Calculated properties

DFT-PBE gives monoclinic ordered FeGe$_{0.5}$Si$_{0.5}$ (001) (space group P2$_{1}$, #4) (13.8 Å film) a mean nearest-neighbour distance of 2.332 Å, a separation of the film's two opposite outermost atomic planes of 13.31 Å and a shortest interatomic distance of 2.267 Å.